r2SCAN+rVV10 predicts that single indium adatom on suspended monolayer GaSe without defects (saddle-point geometry for through-sheet diffusion) has an E<sub>def</sub>(sheet) of 3.37 eV. r2SCAN on r2SCAN+rVV10 geometries predicts that one Cl2 molecule in SiO<sub>2</sub> (amorphous, densified) (at one cell's limiting aperture, a ring window of 10 Si and 10 O atoms, centered 2.14 Å from the closest atom of the undeformed glass, nearest contact Cl–O 2.39 Å) (remark: not checked against measurements; the glass is a bond-switching model; for the intact gas, which may also react with the glass) has a permeation barrier (highest point on the lowest-barrier path through the glass, relative to the free gas) of 3.31 eV and a diffusion barrier (highest point on the lowest-barrier path through the glass, relative to the lowest-energy site) of 3.02 eV. r2SCAN+rVV10 gives the reaction 2 Sb (top layer) → Sb2(g) + a dimer vacancy (desorption of a group V dimer) at the two atoms of one dimer (bare Sb and bare Sb) on clean (001) surface of silicon with 2×1 periodicity (A = 2.36 nm² per surface cell) (remark: not checked against measurements; a spin crossing wasn't calculated; its electronic state is in doubt; no saddle was found) an activation energy of 5.68 eV. DFT-PBEsol predicts that a single Pt self-diffusion hop by the vacancy mechanism in tetragonal Pt<sub>2</sub>Si [I4/mmm, #139] (migration path of 2.98 Å, initial-to-final site vector (0, 0, -0.5) in crystal coordinates) (remark: not checked against measurements; the jump passes through an intermediate minimum) has an activation barrier for the jump of 1.82 eV. rev-vdW-DF2 gives the (101) surface plane of tetragonal Mo<sub>5</sub>Si<sub>3</sub> [I4/mcm, #140] (outer planes as cut: Mo/MoSi/Mo/Si at depths of 0.0/0.1/0.2/0.5 Å, axes: 9.7 × 9.7 × 4.9 Å) (remark: not checked against measurements) a WF of 4.37 eV. DD-PBE0 on r2SCAN geometries predicts that an extra Zn atom in amorphous Al2O3 (charge +2, mean over cells) (remark: not checked against measurements; a learned potential made the glass; a lower path may be missing) has an activation barrier for moving 10 Å from the ground-state site of 2.65 eV. RPBE on rescaled rev-vdW-DF2 geometries gives an interstitial O atom beneath the Rh(111) surface (O coverage of 1.8 atoms/nm², most favorable site at most 2.15 Å beneath the surface) (remark: the same calculation in rev-vdW-DF2 missed its lab check on pure metals) an energy of absorption of oxygen with respect to gaseous H<sub>2</sub>O minus H<sub>2</sub> (negative when exothermic) of 3.46 eV and an energy with respect to surface-adsorbed O of 2.92 eV. r2SCAN+rVV10 gives Zr(NMe2)4 adsorbed on bare Ni(111) (molecular adsorption, coverage 1.20 nm⁻²) a deformation energy of the surface of 0.76 eV, a deformation energy of the adsorbate of 1.93 eV, an interaction energy of adsorbate and substrate frozen in their adsorbed geometries of -5.68 eV and a nonlocal correlation contribution to the adsorption energy (dispersion) of -1.38 eV. r2SCAN+rVV10 gives Ce-doped t-ZrO<sub>2</sub> (P42/nmc) at 12.5% of cation sites, with dopants filling successive neighbouring cation planes perpendicular to the polar-phase b axis (fully relaxed Zr<sub>28</sub>Ce<sub>4</sub>O<sub>64</sub> supercell) (remark: not checked against measurements) a Hill average of the bulk modulus, K<sub>H</sub> of 189 GPa and an arithmetic mean of the Voigt and Reuss shear moduli of 73 GPa. LAK on r2SCAN geometries predicts that an O atom (bonded to 2 Ga; 2.94 Å from the defect) at interstitial H (charge -1; as H on metal; nearest metals In at 1.7 Å, Ga at 3.1 Å, Ga at 3.5 Å, Zn at 3.7 Å and Ga at 3.7 Å) in low-density a-InGaZnO<sub>4</sub> model with ρ = 5.24 g·cm⁻³ (remark: such values missed their lab check; a learned potential made the glass; usually not the lowest form at this charge) has a NQCC C_Q for ¹⁷O of -5.74 MHz. RPBE//r2SCAN+rVV10 gives the removal of one surface atom as H2O(g) on hydroxylated anatase TiO<sub>2</sub>(001) with 4.7 terminal OH/nm² after adsorption of 0.8 HF/nm² (surface area of 1.28 nm² per cell) (remark: not checked against measurements; a rebuilt layer, which a real surface needn't reach; an upper bound) a ΔE<sub>removal</sub> at the most favorable site found, with any ligands drawn from the surface of 0.22 eV. ωB97M-V//r2SCAN+rVV10 predicts that the reaction O-H* + HfCp(OMe)3 → O-Hf(C5H5)(OMe)2* + MeOH (HfCp(OMe)3 = (cyclopentadienyl)trimethoxohafnium) on β-Si3N4(0001) with 6.0 OH and 6.0 NH per nm² (1.50 nm² cell) (remark: not checked against measurements; the slab has a lower form) has a reaction energy to the adsorbed products, relative to the separated reactants of -1.80 eV, a reaction energy including product desorption, relative to the separated reactants of -1.07 eV and an energy of desorption of the volatile product of 0.73 eV. HSE06 (relaxed in HSE06) predicts that N_O in amorphous In-Ga-Zn-O (In:Ga:Zn = 3:2:1) (at an O site with original In–O bond lengths of 2.08, 2.13 and 2.27 Å) (remark: a learned potential made the glass; not checked against measurements, and a related check on crystals missed; one site in one model) has an O vacancy filling energy relative to ½N<sub>2</sub> (q = 0 empty, q = -1 filled, E<sub>F</sub> at the CBM, negative if exothermic) of 0.66 eV and an O vacancy filling energy relative to ½N<sub>2</sub> (q = +2 empty, q = -1 filled, E<sub>F</sub> at the CBM, negative if exothermic) of 0.03 eV. HSE06 ΔSCF on r2SCAN geometries gives substitutional Ga paired with substitutional Se in Si (charge +1, atom: Se with 3 Si at 2.46 to 2.47 Å and 1 Ga at 2.65 Å, part of the defect) (remark: such values missed their lab check, which had only other elements; one k-point can split like atoms by about 0.3 eV; less sure, as charge may have moved towards the hole) a Se 3d binding energy minus that of selenium substituting for silicon in charge state 0 of 0.85 eV. r2SCAN+rVV10 predicts that Ru6/Ru(0001) (energetically best arrangement flat on the substrate) has a shortest Ru-Ru distance in the cluster of 2.56 angstrom, a shortest interatomic distance to Ru in the surface of 2.48 angstrom, a sum of the Bader charges of the cluster atoms of -0.16 e, a cluster-projected net spin moment, Hirshfeld scheme of 3.3 μ_B and a cluster–support adhesion energy, E<sub>adh</sub> (gas-phase cluster fixed in the adsorbed geometry as reference, positive for binding) of 19.82 eV. DFT-HSE06 predicts that wurtzite AlN with Hf on 8.33% of the cation sites and C on 8.33% of the anion sites (zero stress, single Al<sub>44</sub>Hf<sub>4</sub>C<sub>4</sub>N<sub>44</sub> SQS, monodomain state) (remark: the same calculation in r2SCAN+rVV10 missed its lab check) has a piezoelectric charge constant d33 of 8.3 pm/V, a piezoelectric charge constant d31 of -3.0 pm/V, a piezoelectric charge constant d15 of -2.0 pm/V and a film piezoelectric modulus d33,f under substrate clamping, along c of 6.31 pm/V. DFT-r2SCAN gives substitutional N paired with substitutional Si in Ge (N↑ − N↓ equivalent to 0 μB at q = +1 and 1 μB at q = 0) (remark: one charge would lose its carrier to a band; such values missed their lab check) an energy of the effective phonon mode at charge +1, 1D configuration coordinate for the +1/0 transition of 18 meV, a relaxation energy in charge state 0, from the equilibrium geometry of charge state +1 of 0.16 eV, a Huang–Rhys factor on the q = 0 potential energy surface, starting from the q = +1 structure of 13 and an energy of the effective phonon mode at charge 0, 1D configuration coordinate for the +1/0 transition of 12 meV. scalar-relativistic r2SCAN predicts that the isolated neutral Ru–Pb diatomic system (lowest-energy electronic solution found) has an E<sub>HOMO</sub> at R = 0.9 Å of -5.04 eV, an E<sub>HOMO</sub> at R = 1 Å of -4.51 eV, an E<sub>HOMO</sub> at R = 1.1 Å of -4.87 eV, an E<sub>HOMO</sub> at R = 1.2 Å of -4.52 eV, an E<sub>HOMO</sub> at R = 1.3 Å of -4.29 eV and an E<sub>HOMO</sub> at R = 1.4 Å of -4.06 eV. DFT-PBEsol predicts that the N vacancy in TaN(001)/a-SiO<sub>2</sub>/TaN(001) with Δn_O = +4.0 nm⁻² (outermost electrode layer at interface 1, site coordinated by 5 Ta, 8.0×10¹³ cm⁻²) (remark: one site in one model; not checked against measurements) has a defect formation energy at the electrode Fermi level, referenced to N<sub>2</sub> molecules of 2.51 eV. r2SCAN+rVV10//rev-vdW-DF2 gives *HCN → *CN + *H on NiSi<sub>2</sub>(111) (Si-terminated) (remark: not checked against measurements) an energy of reaction with all species adsorbed separately of -0.26 eV. DD-PBE0 gives H at an interstitial site in amorphous In-Ga-Zn oxide (In:Ga:Zn = 4:1:1 at. ratio) (E<sub>F</sub> at CBM, ½H<sub>2</sub> as reference state, 174-atom structure no. 7) (remark: a learned potential made the glass; the activation energy is too high, to judge by measurements; corrected for the glass's own relaxation) an E<sub>f</sub> + E<sub>m</sub> (lowest formation energy, long-range migration barrier), q = +1 of 0.21 eV. DD-RSH-CAM gives interstitial O in 1T-HfS2 [P-3m1] a nearest-neighbor O-S distance (charge state 0) of 1.71 angstrom and a nearest-neighbor O-Hf distance (charge state -2) of 1.94 angstrom. a collision-limit estimate on ωB97M-V//PBE0-D3(BJ) gives the gas-phase reaction TeMePh → TeMe + Ph (remark: not checked against measurements; spin-orbit coupling is treated only roughly) a log10 of an upper bound on the high-pressure rate constant in s⁻¹ at 200 °C of -10.3, a log10 of an upper bound on the high-pressure rate constant in s⁻¹ at 300 °C of -5.3 and a log10 of an upper bound on the high-pressure rate constant in s⁻¹ at 400 °C of -1.8. ωB97M-V//ωB97X-D3(BJ) gives the gas-phase dissociative ionization e⁻ + Sn(tBu)(NMe2)2 → Sn(tBu)(NMe2) + NMe2⁺ + 2 e⁻ (remark: not checked against measurements; a ground state's spin is unsure; the ion is taken intact, though it has a lower isomer) a thermochemical reaction threshold ΔE(0 K) of 10.01 eV. DFT-r2SCAN predicts that a Zn atom (neighbours O at 1.91, 1.99, 2.04 and 2.18 Å; H at 1.73 Å; nearest metal Zn at 2.84 Å; 1.73 Å from the defect) at interstitial H (charge 0; as H on metal; nearest metals Zn at 1.7 Å, Zn at 1.8 Å, Zn at 2.9 Å, Zn at 3.2 Å and Zn at 3.2 Å) in amorphous indium zinc oxide with an atomic In:Zn ratio of 1:5 (remark: a learned potential made the glass; this form is never the stable one in HSE06) has a s-projected atomic spin population (PAW sphere) of -0.005 electrons, a p-electron spin moment of the atom within its PAW sphere of -0.006 electrons and an atomic d spin population ρ<sub>d</sub> within the PAW radius of 0.074 electrons. rev-vdW-DF2 predicts that SiCl2N(C(CH3)(NCH(CH3)2))(CH(CH3)2) adsorbed on Ni-terminated δ-Ni2Si(100) (axes b < a < c) has a sum of net atomic Bader charges over the adsorbate of -0.10 e, a work function shift on adsorption at 1 adsorbate per 1.57 nm² of -0.74 eV and a largest harmonic frequency of the adsorbed species of 3066 cm^-1. DFT-r2SCAN gives a Zn atom (bonded to 4 O; 3.18 Å from the defect) at interstitial H (charge -1; as H on metal; nearest metals Zn at 1.7 Å, In at 1.9 Å, Zn at 2.5 Å, In at 2.9 Å and Zn at 3.2 Å) in a-In–Ga–Zn–O with cation ratio In:Ga:Zn = 1:1:4 (remark: not checked against measurements; a learned potential made the glass; usually not the lowest form at this charge; without the cell's charged background, about 0.2 eV higher per unit of positive charge; with the core hole its sign may differ) an initial-state contribution to the Zn 1s binding energy shift from the average over Zn atoms in the defect-free film of 0.17 eV and an initial-state ΔBE(Zn 1s) vs. the same atom without the defect of 0.28 eV. ωB97M-V//ωB97X-D3(BJ) gives gaseous NiCl(NH2) (name: amidochloronickel) (remark: spin-contaminated) a N 2p character of the vertically ionized orbital of 92 %, a Ni 3d character of the vertically ionized orbital of 5 % and an RMS radius of the vertically ionized orbital of 1.2 angstrom. DFT-PBEsol gives polar o-ZrO<sub>2</sub> with 6.25% of the cations replaced by Ge (Zr<sub>30</sub>Ge<sub>2</sub>O<sub>64</sub> SQS (one configuration), (111) film strained biaxially by 0%, collective polarization reversal, o-t-o path) (remark: not checked against measurements) a switching barrier E<sub>b</sub> of 20.8 meV per formula unit, an energy of the polarization-reversed state with respect to the starting state, for a fixed dopant arrangement of 9.3 meV per formula unit and a spontaneous polarization P<sub>s</sub> (half the switched charge along c) of 45.2 μC/cm². DFT-r2SCAN predicts that vacancy-mediated O diffusion on the C sublattice in 4H-SiC (path: the lowest for long-range travel within one plane, charge 0) (remark: a rival form or path lies close; not checked against measurements) has a lowest principal value of the migration dipole tensor, P<sub>saddle</sub> − ⟨P<sub>ground</sub>⟩ with the ground state averaged over its orientations (positive when it dilates the lattice) of -13.6 eV, a middle principal value of the elastic dipole difference between the transition state and the orientational average of the ground state, positive for expansion of 6.2 eV and a highest principal value of the activation elastic dipole tensor (saddle point minus orientation-averaged ground state, positive for expansion) of 16.9 eV. r2SCAN + spin-orbit coupling + Boltzmann transport with a constant relaxation time gives hexagonal Al<sub>3</sub>Pd<sub>2</sub>Ca [P6/mmm, #191] (after r2SCAN structural relaxation) (remark: the same calculation in r2SCAN missed its lab check on Hall coefficients for a constant mean free path; a component's sign depends on the scattering that is assumed) an ordinary Hall effect (OHE) coefficient in a weak a-axis magnetic field at 295 K (negative for electrons) of -0.465 ×10⁻¹⁰ m³/C, an ordinary Hall coefficient R<sub>0</sub> in the low-field limit (T = 295 K, H ∥ c, negative for electrons) of -4.69 ×10⁻¹⁰ m³/C and an ordinary ⟨R<sub>H</sub>⟩ (295 K, B → 0, orientation average) of -1.87 ×10⁻¹⁰ m³/C. rev-vdW-DF2 gives the band of the Ga-Cl stretch of Cl bonded to Ga (one mode per cell) at the reacting site after the step HfCl4 → HfCl3* + Cl* on bare GaAs(110) (in-plane cell area of 1.4 nm²) (remark: the product may have lower forms) a mean internuclear distance r of the bonds taking part in the stretch of 2.217 angstrom.